DFT results

1. polar orthorhombic hafnium oxide in Pca2_1, Lu substitutional on Hf, charge 0, spin 1/2, about C1 symmetry, nucleus: Lu with 7 O at 2.13 to 2.43 Å, part of the defect, 4.66 Å from the atom with the most spin: PBEsol on HSE06 geometries (remark: a lower, rearranged state exists; the defect's images may have set the spin's place; the electron may be partly the host's own) net spin on the atom (in its Voronoi cell) 0.017 electrons